Simulation summary

rutile tin dioxide [P4_2/mnm, #136], H in an interstitial position (H_i), q = +1
functional: HSE
nearest-neighbor H–O distance: 0.98 Å
bond-stretching force constant k between H and its nearest O neighbor: 41.5 eV/Å²
interatomic distance r_H–O (2nd nearest O): 2.08 Å
radial H–O force constant kr (2nd closest neighbouring O atom): -1.6 eV/Å²
H–O distance (3rd to 4th nearest O atoms): 2.32 Å
spring constant for stretching between hydrogen and the 3rd to 4th closest oxygen atoms: -0.6 eV/Å²

interstitial N at the Σ3 (112)[1-10] symmetric tilt grain boundary in L12 Al3Sc, most stable site, solute coverage of 1 atom per 1.64 nm²
functional: r²SCAN
d_min(N-Al) at the N solute: 1.95 Å
d_min(N-Sc) at the N solute: 2.16 Å
Voronoi polyhedral volume of the N solute atom: 9.6 Å³

reconstructed fluorinated (010) surface of β-Ga2O3, with F in terminal and bridging sites, following adsorption of 5.8 HF per nm², reaction HF(g) → HF(surface, split or whole), surface unit cell of 1.37 nm²
functional: r2SCAN+rVV10
remark: not checked against measurements; a rebuilt layer, which a real surface needn't reach
average ΔE of reaction over the coverage range from zero to the present coverage: -1.13 eV
ΔEr averaged over the coverage interval starting at 4.4 nm⁻² and ending at this coverage: -1.03 eV

low-density amorphous InGaZnO4 (mass density 5.53 g/cm³) containing an O_i defect, Fermi energy at the conduction band edge, ½O2 reference, site relaxing to an O–O peroxide dimer in the 0 charge state, with Zn at 2.09 Å and In at 2.12 Å on one end, Zn at 2.14 Å and In at 2.15 Å on the other
functional: DD-PBE0
remark: a learned potential made the glass; not checked against measurements, and a related check on crystals missed; one site in one model
E^f (q = 0): 0.89 eV
E^f (q = -2): -2.92 eV

Pd2Al3 [P-3m1, #164], mode I cleavage on (0001), D513 structure, cut between atomic planes 1.50 Å apart, with Al outermost on both sides
functional: r²SCAN
normal traction Tn at rigid opening δ = 1.4 Å: 13.0 GPa
normal traction Tn at rigid opening δ = 1.9 Å: 6.82 GPa
normal traction Tn at rigid opening δ = 2.6 Å: 2.51 GPa
normal traction Tn at rigid opening δ = 3.6 Å: 0.41 GPa

gas-phase EI fragmentation pathway BF2Cl + e⁻ → BF2 + Cl⁺ + 2e⁻
functional: r2SCAN-D4//ωB97X-D3(BJ)
remark: not checked against measurements
0 K thermochemical threshold energy: 18.15 eV

amorphous Ga-Zn oxide (Ga:Zn = 5:1), Ga atom (bonded to 5 O; 3.59 Å from the defect) at an O vacancy (charge 0; the missing O was bonded to 2 Ga and 1 Zn; nearest metals Ga at 1.6 Å, Ga at 1.8 Å, Zn at 2.5 Å, Ga at 3.0 Å and Ga at 3.3 Å)
functional: HSE06 on r2SCAN geometries
remark: such values missed their lab check; a learned potential made the glass
C_Q(⁷¹Ga): -18.5 MHz

monoclinic hafnia [P2_1/c, #14], Mo in an interstitial position (Mo_i), charge -3, spin 1/2, about C1 symmetry, nucleus: O with 3 Hf at 2.05 to 2.10 Å, 2.97 Å from the atom with the most spin
functional: r2SCAN on HSE06 geometries
remark: this charge is never the stable one
¹⁷O quadrupole coupling constant: 0.76 MHz
net spin within the atom's Voronoi cell: 0.074 electrons

reaction of the silicon oxynitride model cluster Si(OSiH3)(NH2)2-NHSiH3 with aqueous F⁻ to break the Si–N bond, with 3 extra explicit water molecules and 1 M etchant, via an associative route
functional: PBE0-D3(BJ)/SMD//B3LYP-D4
remark: this method missed its lab check; in ωB97M-V/SMD it lies below a neighboring minimum, so is no barrier from that side
ΔG(separated reactants → TS2) at 25 °C (H transfer): 63.8 kJ mol⁻¹

ScAl7N8 [Cm], Co on Al's site, an ordered alloy, on the 2a site with 4 N neighbours at a mean 1.91 Å
functional: r²SCAN
nearest-neighbor Co-N distance (charge state +1): 1.87 Å
distance of the Co atom from the lattice site, charge +1: 0.03 Å
nearest-neighbor Co-N distance (charge state 0): 1.92 Å
distance of the Co atom from the lattice site, charge 0: 0.02 Å
nearest-neighbor Co-N distance (charge state -1): 2.00 Å
distance of the Co atom from the lattice site, charge -1: 0.06 Å

gas-phase reaction Ti(OMe)3(OEt) → Ti(OH)(OMe)3 + C2H4
functional: ωB97M-V//PBE0-D3(BJ)
remark: not checked against measurements
enthalpy of reaction at 298 K: 63.1 kJ mol⁻¹
Gibbs free energy of reaction at 298 K and 1 bar: 14 kJ mol⁻¹
Gibbs free energy of reaction at 500 K and 1 bar: -22 kJ mol⁻¹
Gibbs free energy of reaction at 700 K and 1 bar: -59 kJ mol⁻¹

non-crystalline HfO2 confined between the (001) faces of two TiN electrodes, O atom (bonded to 4 Hf at 2.16 to 2.37 Å; 4.4 Å into the amorphous HfO2 from the electrode's outer plane) in a stack
functional: LAK ΔSCF on r2SCAN geometries
remark: atoms' shifts narrowly missed their lab check; one small model of the interface; the stack has a lower, rebuilt form; the shift's zero is unsure by a few tenths of an eV
O 1s binding energy shift relative to the average in amorphous HfO2 at 3 to 5.5 Å from the metal: 0.39 eV

Ru(0001) slab with an ordered (2×2) overlayer of O adatoms in threefold hcp positions (¼ monolayer), surface Ru atom (bonded to H and 9 Ru; 1.2 Å below the adsorbate-free surface's top heavy atom; one of 2 alike) beside intact adsorbed HfCp(NMe2)3, θ = 0.99 nm⁻²
functional: r2SCAN ΔSCF on r2SCAN+rVV10 geometries
remark: its lab check passed, but had no case like this
Ru 3d5/2 core-level binding energy relative to EF (calibrated against one experimental peak): 279.57 eV
ΔBE(Ru 3d5/2) vs. the substrate peak: -0.43 eV
Ru 3d5/2 BE shift from the substrate line (initial-state part only): -0.42 eV
final-state component of the Ru 3d5/2 CLS (referenced to the substrate line): -0.01 eV

thermal ALD of Mo on Mo(110) from Mo(PhMe)2, then HCOOH, doses: 10 Pa for 2 s then 100 Pa for 10 s, with 5 s purges
functional: a mean-field microkinetic model on RPBE//rev-vdW-DF2 (worse than guessing on published processes)
remark: this model missed its lab check; the model has no sink for the precursor's carbon, so any that stays limits growth; saturation is unsure, as dense layers rebuild the surface; no growth of Mo, with solid Mo2C favoured; that may be false, as this functional puts deposition too far uphill
net Mo GPC at 200 °C: 0.00 atoms/nm²

bare tungsten(110), reaction MoCl5 → MoCl4* + Cl* at a full inhibitor layer of isopropanol (bound by iPrOH → C3H7O* + ½ H2; 4.0 per nm²), less one molecule per cell,, at a gas pressure of 10 Pa, in a 1.48 nm² simulation cell
functional: transition-state theory on optB88-vdW//r2SCAN+rVV10
remark: not checked against measurements; from a constrained structure, not a true saddle; its electronic state is in doubt; other bonds change too; the inhibitors move aside, over an unknown barrier; with estimated vibrations
log₁₀ of the net reaction rate per surface site (s⁻¹) at 250 °C, side reactions ignored: 4.1
log₁₀ of the net reaction rate per surface site (s⁻¹) at 400 °C, side reactions ignored: 4.1
log₁₀ of the net reaction rate per surface site (s⁻¹) at 550 °C, side reactions ignored: 4.0

gas-phase EI fragmentation pathway IrH(PF3)3 + e⁻ → Ir(PF3)3 + H⁺ + 2e⁻
functional: ωB97M-V//ωB97X-D3(BJ)
remark: not checked against measurements
0 K thermochemical threshold energy: 16.98 eV

the transition state for diffusion of C into the Si-terminated C54-TiSi2(111) surface, axes a < b < c, 1.5 C atoms/nm², between its most stable site up to 2.15 Å deep and that 2.15 to 4.3 Å deep
functional: rev-vdW-DF2
remark: the clean surface is partly reconstructed
maximal displacement magnitude among host atoms: 0.52 Å
strain energy in the host matrix: 1.33 eV

α-quartz silica, P-vacancy pair (PSi–VO), total magnetic moment 1 μB for q = 0 and 0 μB for q = -1, metastable configuration at q = -1
functional: HISS + one-dimensional multiphonon theory with HSE06 coupling
remark: such values missed their lab check badly, and real capture can be far faster
direct MPE electron capture cross section at 300 K (initial charge 0): 2.5e-15 cm²

diamond cubic Si [Fd-3m], Pt on Si's site next to interstitial Na, net spin 1 μB at charge 0 and 0 μB at charge -1
functional: HISS
remark: the spin is unsure; such values missed their lab check
vertical transition energy for radiative electron capture, initial charge state 0: 0.20 eV
vertical photoionisation energy for electron release from charge state -1: 0.51 eV
vertical emission energy for recombination of a valence band hole with the defect in charge state -1: 0.92 eV
Franck-Condon photoionization energy for hole release from charge 0: 1.22 eV

4-layer stack of H-MoTe2 in AbA BcB AbA BaB stacking, stacking notation starts at the bottom, capitals mark anions
functional: rev-vdW-DF2 with spin-orbit coupling
remark: not checked against measurements
site-averaged electrostatic potential difference φ_2 − φ_1 (layers indexed bottom to top): -45.1 mV
site-averaged electrostatic potential difference φ_3 − φ_2 (layers indexed bottom to top): 53.1 mV
site-averaged electrostatic potential difference φ_4 − φ_3 (layers indexed bottom to top): -6.5 mV

gaseous Al(OEt)3, name: triethoxoaluminium
functional: ωB97X-D3(BJ)
center–ligand internuclear distance R(Al–O): 1.687 Å
oxygen–aluminum–oxygen angle: 120 deg

free-standing (211) slab of antipolar orthorhombic (Pbca) ZrO2 with 2 cation layers, clean slab, indexed to a 10.1 × 5.3 × 5.1 Å bulk cell
functional: r2SCAN+rVV10
remark: not checked against measurements; it may have no barrier to the lower form; only metastable
mean bond distance from surface O to its 2 nearest-neighbor cations: 2.00 Å
average Bader charge of 2-fold coordinated surface O: -1.27 e
mean bond distance from surface O to its 3 nearest-neighbor cations: 2.17 Å
average Bader charge of 3-fold coordinated surface O: -1.34 e
mean bond distance from surface O to its 4 nearest-neighbor cations: 2.20 Å
average Bader charge of 4-fold coordinated surface O: -1.34 e

gas-phase dissociative electron attachment e⁻ + ZnH(hmds) → ZnH + hmds⁻, hmds: bis(trimethylsilyl)amido
functional: ωB97M-V//ωB97X-D3(BJ)
remark: not checked against measurements
0 K thermochemical threshold energy: 1.43 eV

amorphous InGaO_x (In/Ga = 1/2), O atom (bonded to 2 In and 1 Ga at 1.87 to 2.05 Å), pristine structure from quench run 1
functional: r²SCAN
remark: such values missed their lab check; a learned potential made the glass
¹⁷O quadrupolar coupling constant C_Q: 5.22 MHz
η (EFG): 0.62

the 180° domain wall on (21-30) in wurtzite AlN, an IDB* with a kink every 2½ cells, whose step moves those kinks, at -2% biaxial strain across the polar axis
functional: r²SCAN
remark: not checked against measurements
domain wall energy per unit area: 305.5 mJ/m²
Peierls energy barrier for one-step translation of the whole domain wall: 246.4 mJ/m²
polarization change across the domain wall: 288.5 μC/cm²

bare copper(111), reaction [C2H5S]* + Ru(tmm)(CO)3 → [C2H5S]Ru(tmm)(CO)2* + CO (Ru(tmm)(CO)3 = tricarbonyl(trimethylenemethane)ruthenium) at a full inhibitor layer of ethanethiol (bound by EtSH → C2H5S* + ½ H2; 6.1 per nm²), less one molecule per cell,, at a gas pressure of 10 Pa, in a 1.48 nm² simulation cell
functional: transition-state theory on rev-vdW-DF2//r2SCAN+rVV10
remark: not checked against measurements; with estimated vibrations
Arrhenius-form activation energy for release of the gaseous product from the surface at 250 °C: 0.12 eV
log10 of the desorption rate constant of the gaseous product in s⁻¹ at 250 °C: 12.8

HfO2:Ce (Pca2₁, Ce on 12.5% of cation sites), relaxed lattice parameters and positions (zero stress), one Hf28Ce4O64 SQS, no configurational averaging
functional: GGA-PBEsol
mean static dielectric constant at fixed strain: 25.0
static dielectric constant along the long a axis at fixed strain: 22.1
ε22^S (static): 26.9
ε33^S (static, polar axis c): 26.1

Si-terminated TiSi(210) (unit cell with b < c < a) with an adsorbed layer of N(CH3)2, 0.97 nm² surface supercell
functional: rev-vdW-DF2
φ (coverage 1.0 nm⁻²): 3.94 eV
average QTAIM (Bader) charge per adsorbate at 1.0 nm⁻²: -0.73 e
φ (coverage 2.1 nm⁻²): 3.53 eV
average QTAIM (Bader) charge per adsorbate at 2.1 nm⁻²: -0.75 e
φ (coverage 3.1 nm⁻²): 3.63 eV
average QTAIM (Bader) charge per adsorbate at 3.1 nm⁻²: -0.56 e

pristine, atomically flat Rh(210) surface of fcc Rh, primitive surface unit cell
functional: r2SCAN + Boltzmann transport
remark: this method missed its lab check
1 − p, with p the Fuchs specularity parameter (0 for specular reflection): 0.884
resistivity increase due to surface scattering times film thickness, per surface, for thick films, averaged over the direction of current flow: 5.56 μΩ cm nm
dρ/d(1/t) per surface in the thick-film limit, J ∥ [001]: 6.03 μΩ cm nm
dρ/d(1/t) per surface in the thick-film limit, J ∥ [1-20]: 5.09 μΩ cm nm
surface diffuseness 1 − p of the unrelaxed structure (0 = fully specular): 0.886
surface-scattering contribution to the resistivity–thickness product per surface, thick-film limit, for fully diffuse scattering (p = 0): 6.30 μΩ cm nm

Ta atom occupying the B lattice site of a freestanding h-BN single layer
functional: r2SCAN+rVV10 + spin-orbit coupling
remark: such values missed their lab check
(2+/+) level relative to the valence band maximum: -1.82 eV
(+2/+1) charge transition level relative to the vacuum level: -7.87 eV
(+/0) level relative to the valence band maximum: 1.95 eV
(+1/0) charge transition level relative to the vacuum level: -4.09 eV
(0/-) level relative to the valence band maximum: 4.55 eV
(0/-1) charge transition level relative to the vacuum level: -1.49 eV

sublimation Zn4(dmae)4(Me)4(s) → Zn4(dmae)4(Me)4(g), molecular solid, P42/n, 2 f.u. per primitive cell
functional: r2SCAN+rVV10//rev-vdW-DF2
remark: the same calculation in rev-vdW-DF2 missed its lab check on differences between like compounds
ΔE_sub (static, no vibrations): 160.6 kJ mol⁻¹
ΔH_subl at T = 298 K: 157.8 kJ mol⁻¹

gas-phase reaction MoO2Br2 + H2 → MoO2HBr + HBr
functional: PBE0-D3(BJ)
remark: not checked against measurements
enthalpy of activation, ΔH‡, at T = 298 K for a single step, with separated reactants as the zero of enthalpy: 139.3 kJ mol⁻¹
entropy of activation at 298 K and 1 bar (elementary step, from separated reactants): -109 J/(mol K)